| Crystal | System | Theory | Remark | Distance from Be to Se (the 4 nearest Se) [Å] | Stretching force constant between Be and Se (the 4 nearest Se) [eV/Å²] |
|---|---|---|---|---|---|
| sphalerite ZnSe | Be replacing Zn (Be_Zn), neutral | r2SCAN | a lower structure may have been missed; this charge state may not be the stable one | 2.28 | 2.9 |